Calculated properties

Compound	Symmetry	Functional	Result
rhombohedral SnSbAsTe	R3m	DFT-HSE06	HSE06 band gap 0.00 eV
RbLu2OF5	P3m1	DFT-r2SCAN	theoretical density 6.72 g/cm³; energy relative to the most stable decomposition products 81 meV per atom; E_coh per atom 5.75 eV per atom
tetragonal Tl2HgCl4	P4/mmm	r2SCAN+rVV10	theoretical density 5.73 g/cm³; energy relative to the most stable decomposition products 91 meV per atom; E_coh per atom 2.52 eV per atom
orthorhombic Y2Ir5B4	Cmmm	DFT-r2SCAN	ΔEf -0.60 eV per atom